DFT results

Compound & Space group & Case & Theory & Remark & Result \\
\hline
HCl* dissociation to Cl* and H* on the Si-terminated NbSi$_{2}$(10$\bar{1}$2) surface & - & - & rev-vdW-DF2 & the saddle has no imaginary mode on a rigid slab; the saddle is mainly another motion than the bond's breaking & r(Cl···H) of the scissile bond in the transition structure 1.36 Å; net atomic Bader charges summed over the adsorbate in the transition state -0.13 e; ZPE(TS) − ZPE(reactant state) -0.02 eV \\
Pt adatom on the terminating Pt layer of I4/mmm-phase Pt$_{2}$Si(101) & - & non-reconstructed surface, lowest-γ termination & r2SCAN + transition-state theory with r2SCAN vibrations & this method missed its lab check on pure metals' adatoms; this ideal face wouldn't be stable in equilibrium & log10 of the defect diffusion coefficient in cm²/s at 300 °C perpendicular to [010] -8.2; log10 of the surface mass-transport diffusivity δD (cm³/s) at 100 °C across [010], stoichiometric crystal -37.0; log10 of the surface mass-transport diffusivity δD (cm³/s) at 300 °C across [010], stoichiometric crystal -27.4; log10 of the surface mass-transport diffusivity δD (cm³/s) at 400 °C across [010], stoichiometric crystal -24.7 \\
S substituted for W at the (211) twin boundary of C11b-type WSi$_{2}$ & - & Γ = 1/0.85 atoms/nm² & RPBE & not checked against measurements & Rice-Wang embrittlement energy per solute atom, signed negative for embrittlers and positive for cohesion enhancers, solute at its lowest-energy site on either fracture surface -3.11 eV \\
dissociative attachment of a free electron to an isolated SeI molecule to form Se⁻ and I & - & - & PBE0-D3(BJ)//ωB97X-D3(BJ) & not checked against measurements & 0 K thermochemical limit for the reaction 0.13 eV \\
AlH$_{3}$Cl(ads) → AlH$_{3}$(ads) + Cl(ads) on the Mo(110) surface & - & - & harmonic transition-state theory on r2SCAN+rVV10//rev-vdW-DF2 & the same calculation in rev-vdW-DF2 missed its lab check on barriers & log10(k$_{rev}$/s⁻¹) at 300 °C, per site at unit coverages 5.1 \\
reaction TaH(Cp)* → Ta(Cp)* + H* on Si-terminated TaSi2(10-12) & - & - & RPBE//rev-vdW-DF2 & this method puts whole depositions too far uphill & reaction energy with each species adsorbed separately 0.05 eV \\
gaseous RuEt(CO) & - & name: carbonyl(ethyl)ruthenium & ωB97M-V//ωB97X-D3(BJ) & not checked against measurements; unsure, as CCSD(T) disagrees; a ground state's spin is unsure & electron affinity (adiabatic) 0.69 eV; negative-ion vertical detachment energy 0.75 eV \\
the gas-phase oxidative addition Ru(cod)(CO)2 + H2 → RuH2(cod)(CO)2 & - & cod: 1,5-cyclooctadiene & ωB97X-D3(BJ) & - & net atomic charge of Ru in the product from Hirshfeld population analysis 0.24 e \\
gas-phase reaction SbH2(OMe) → SbH3 + HCHO & - & - & r2SCAN-D4//PBE0-D3(BJ) & not checked against measurements & Δ‡H at 298 K (one step) 225.6 kJ mol⁻¹ \\
a-InGaZnO$_{4}$ surface with an areal OH density of 6.9 × 10¹⁴ cm⁻² & - & reaction O-H* + BCl3 → O-BCl2* + HCl (first ligand exchange), simulation box cross-sectional area: 1.16 nm2 & r2SCAN+rVV10 & one patch of a glass that a learned potential made & highest occupied level of the slab relative to the vacuum level before the reaction -5.86 eV; vacuum-aligned lowest empty level of the slab before the surface reaction -3.99 eV \\
amorphous Al$_{2}$O$_{3}$ film surface with an areal OH density of 7.2/nm² & - & reaction Mo(CO)6 → Mo(CO)5* + CO at a full inhibitor layer of ethanol (bound by EtOH + OH* → C2H5O* + H2O; 5.4 per nm²), less one molecule per cell,, 1.11 nm² of surface per supercell & r2SCAN+rVV10 & an unconfirmed saddle; one patch of a glass that a learned potential made; the slab has a lower form & Bader charge on the reacting O atom in the transition state -1.41 e; Bader charge on the reacting Mo atom in the transition state 1.47 e; Bader charge on the reacting C atom in the transition state 1.05 e \\
non-crystalline In–Ga–Zn oxide with [In]:[Ga]:[Zn] = 2:1:1 & - & O atom (neighbours Ga at 1.93 Å (which has 5 O), Zn at 1.98 Å (4 O), In at 2.25 Å (5 O), In at 2.37 Å (5 O); 2.55 Å from the defect) at an O vacancy (charge 0; the missing O was bonded to 1 In, 1 Ga and 1 Zn; nearest metals Ga at 1.4 Å, In at 1.8 Å, Zn at 2.0 Å, In at 3.6 Å and In at 3.8 Å) & LAK ΔSCF on r2SCAN geometries & not checked against measurements; a learned potential made the glass & core-electron binding energy shift ΔCEBE of O 1s from the O mean in the defect-free film -0.40 eV \\
Al adatom on Al-terminated D513 Ni2Al3(10-10) & - & non-reconstructed surface, lowest-γ termination & PBEsol + transition-state theory with r2SCAN vibrations & the same calculation in r2SCAN missed its lab check on pure metals' adatoms & log10 of the defect diffusion coefficient in cm²/s at 300 °C perpendicular to [010] -7.1 \\
NEt3 adsorbed on bare α-MoO3(010) & - & coverage 0.77 × 10¹⁴ cm⁻², molecular state & r2SCAN+rVV10 & the gap nearly closes, so it's sensitive to the cell and method & adsorption-induced deformation energy of the surface 0.10 eV; energy cost of distorting the adsorbate from its free geometry to its adsorbed geometry 0.29 eV; interaction energy between the distorted adsorbate and distorted surface -1.18 eV; non-local dispersion part of the adsorption energy -0.33 eV \\
Ga$_{2}$O$_{3}$ in the amorphous phase & - & O atom (bonded to 3 Ga; 2.79 Å from the defect) at interstitial H (charge -1; as a hydroxyl; nearest metals Ga at 2.5 Å, Ga at 2.5 Å, Ga at 2.6 Å, Ga at 2.7 Å and Ga at 2.7 Å) & DFT (r2SCAN) & such values missed their lab check; a learned potential made the glass; metals trap two of the electrons, and in HSE06 such forms are almost never as stable as charge +1; includes a lasting rearrangement of the glass & ¹⁷O C_Q 5.30 MHz; electric field gradient asymmetry parameter 0.24 \\
V_O defect in amorphous In-Zn oxide, In/Zn = 5/1 & - & averaged over sites & hybrid DFT (HSE06) & a learned potential made the glass; probably too shallow; leaves out levels buried in the valence band, so may be too shallow; some of its traps are shallow in r2SCAN, and may ionise in a larger cell & occupied Kohn–Sham defect level relative to the CBM, q = 0 -0.69 eV \\
hydrolytic Si–O scission aided by NH$_{3}$(aq) in the Si(CH$_{3}$)$_{3}$-OSiH$_{3}$ cluster representing a low-k SiCOH dielectric & - & 1 M etchant, +3 explicit H2O, direct reaction, no adduct formed & r2SCAN-D4/SMD//B3LYP-D4 & this method missed its lab check & reactant-complex free energy at 25 °C, referenced to the free reactants 26.3 kJ mol⁻¹; Gibbs energy of the transition state relative to the separated reactants (Si-O forms, Si-O breaks and H transfer, 25 °C) 88.1 kJ/mol; Gibbs free energy change from the separated reactants to the product complex at 25 °C 21.5 kJ mol⁻¹ \\
SiH(CH$_{3}$)$_{3}$(ads) on Co(0001) & - & - & optB88-vdW//rev-vdW-DF2 & the same calculation in rev-vdW-DF2 missed its lab check; some starts fell apart, so it may be short-lived & adsorption energy ΔE$_{ads}$ (exothermic negative) -0.50 eV; E$_{form}$ (ref. CH$_{4}$(g), SiH$_{4}$(g), H$_{2}$(g)) 0.17 eV \\
Al5Mo & R-3c & Cl on Al's site, the 12c Al site & LAK + defect scattering theory & not checked against measurements & Δρ$_{0}$,avg/c in the dilute limit 39.2 μΩ cm per at.% \\
the gas-phase dissociative ionization e⁻ + RhCp(CO)(CNMe) → RhCp(CNMe) + CO⁺ + 2 e⁻ & - & CNMe: methyl isocyanide & ωB97M-V//ωB97X-D3(BJ) & not checked against measurements; a ground state's spin is unsure & 0 K thermochemical limit for the reaction 16.43 eV \\
amorphous In-Ga-O with In:Ga = 1:2 & - & In atom (neighbours O at 2.09, 2.09, 2.13, 2.16 and 2.21 Å; nearest metal Ga at 3.11 Å; 3.81 Å from the defect) at an O vacancy (charge +1; the missing O was bonded to 4 In; nearest metals In at 2.2 Å, In at 2.3 Å, In at 2.3 Å, Ga at 3.3 Å and Ga at 3.6 Å) & DFT (r2SCAN) & not checked against measurements; a learned potential made the glass; it may ionize in a larger cell; this method's Ga and In couplings were 30 to 70% too small in two measured radicals; the isotropic part lacks core polarization; this form is never the stable one in HSE06 & a$_{iso}$(¹¹⁵In) 133 MHz; principal value of A(¹¹⁵In) with the smallest magnitude 131 MHz; second-strongest principal hyperfine coupling to the indium-115 nucleus 132 MHz; ¹¹⁵In hyperfine coupling tensor principal component (largest in magnitude) 135 MHz \\
pristine (001) facet of C54-type TiSi$_{2}$ & - & surface Ti atom (bonded to 8 Si, and to 2 F and W of the adsorbate; 0.2 Å above the adsorbate-free surface's top heavy atom) beside intact adsorbed WF6, coverage 0.64 × 10¹⁴ cm⁻² & PBEsol ΔSCF on r2SCAN+rVV10 geometries & its lab check passed, but had no case like this; the thin slab distorts; the surface is metastable, as it has a lower form; its calibration, in a metal, may not carry over; at best metastable, as a reacted form is lower & Ti 2p3/2 core-level binding energy relative to E$_{F}$ (calibrated against one experimental peak) 454.34 eV \\
HBr adsorption complex on hydroxylated rutile SnO$_{2}$(110) (4.7 terminal OH/nm², 4.7 bridging OH/nm²) & - & coverage 0.78 × 10¹⁴ cm⁻², molecular state & ωB97M-V//r2SCAN+rVV10 & not checked against measurements; depends on the slab's thickness; at best metastable, as a reacted form is lower in r2SCAN+rVV10 & adsorbate binding energy E$_{b}$ (more negative = stronger binding) -0.25 eV \\
surface-fluorinated bixbyite In$_{2}$O$_{3}$(111) (F coverage: 3.4 atoms/nm²) & - & reaction InH2* + F* → In vacancy + InH2F(g) at a top In atom (originally bonded to 3 O and 3 F), periodic surface cell, 1.78 nm² in area & RPBE//r2SCAN+rVV10 & not checked against measurements; a state may be metastable & desorption energy (E$_{des}$) of the etch product 1.81 eV \\
gaseous GeCl3(dmae)⁻ & - & doublet, rearranged, anion of: trichloro(2-dimethylaminoethoxy)germane & ωB97X-D3(BJ) & - & energy of zero-point vibrations 4.048 eV \\
cubic Al & Fm$\bar{3}$m, #225 & defect pair of copper and off-center fluorine, each replacing one aluminum atom,, 108-site supercell, pair separation 2.40 Å, lattice-site separation 2.82 Å, no common host neighbors, F coordinated by 2 Al & DFT (r2SCAN) & - & nearest F–Al separation 1.85 Å; offset Δr(F) from the lattice site 1.48 Å \\
orthorhombic BaAu$_{2}$In$_{2}$ intermetallic & Pnma, #62 & r2SCAN-relaxed structure, b < a < c & PBEsol + Boltzmann transport with a constant mean free path & not checked against measurements & orbital MR (B ⊥ I, Bλ = 100 T nm, three-axis average) 5.3 %; orbital MR (B ⊥ I, Bλ = 1000 T nm, three-axis average) 100 %; longitudinal Lorentz-force magnetoresistance Δρ/ρ$_{0}$ (three-axis mean, B × mean free path = 100 T nm) 2.6 %; longitudinal Lorentz-force magnetoresistance Δρ/ρ$_{0}$ (three-axis mean, B × mean free path = 1000 T nm) 36 % \\
monoclinic Al$_{7}$BN$_{8}$ & Cm, #8 & point defect Sb$_{Al}$, ordered alloy, Wyckoff position 4b coordinated by 4 N atoms at 1.90 Å on average, using elemental reservoirs & r2SCAN with HSE06 band edges & not checked against measurements & E$_{form}$ (E$_{F}$ at midgap) 5.99 eV; favored charge state for the Fermi level at the gap center 2 e \\
isolated neutral F–Nb atom pair & - & lowest electronic state obtained, classical binary collision, repulsive part of the potential only, energy in the centre-of-mass frame & scalar-relativistic Hartree-Fock & not checked against measurements & MTCS at 100 eV 2.72 Å²; MTCS at 300 eV 1.66 Å²; MTCS at 1000 eV 0.849 Å²; MTCS at 3000 eV 0.384 Å² \\
nickel-doped ZrO$_{2}$ in the polar Pca2_1 phase, Ni on 6.25% of cation sites with compensating V_O on 3.12% of O sites & - & no applied stress, random alloy modelled by one Zr$_{30}$Ni$_{2}$O$_{62}$ SQS, single-domain, axis convention: 1 the longest axis, 3 parallel to P on the fluorite-referenced branch & r2SCAN+rVV10 & not checked against measurements & d33 -1.0 pm/V; d31 1.4 pm/V; d32 -3.9 pm/V; d15 0.3 pm/V; d24 12.7 pm/V; film piezoelectric modulus d33,f under substrate clamping, along c -1.98 pm/V \\
gaseous B(NMe2) & - & name: (dimethylamido)boron & ωB97X-D3(BJ) & - & q$_{Hirshfeld}$(B) -0.08 e; Hirshfeld charge on the NMe2 ligand 0.08 e \\
amorphous Si$_{3}$N$_{4}$ with 4.3 NH$_{2}$ and 4.3 NH per 100 Å² of surface & - & reaction [C2H3O2]* + Ti(NMe2)4 → NMe2* + [C2H3O2]Ti(NMe2)3 (Ti(NMe2)4 = tetrakis(dimethylamido)titanium) at a full inhibitor layer of acetic acid (bound by AcOH + NH2* → C2H3O2* + NH3; 4.3 per nm²), 1.16 nm² surface unit cell, gas-phase pressure of 10 Pa & transition-state theory on optB88-vdW//r2SCAN+rVV10 & not checked against measurements; its edge-sharing tetrahedra may be unusually reactive; one patch of a glass that a learned potential made; the slab has a lower form; with estimated vibrations & log10 of the net turnover frequency in s⁻¹ at 150 °C, neglecting competing reactions -28.4; log10 of the net turnover frequency in s⁻¹ at 250 °C, neglecting competing reactions -23.9; log10 of the net turnover frequency in s⁻¹ at 350 °C, neglecting competing reactions -20.8 \\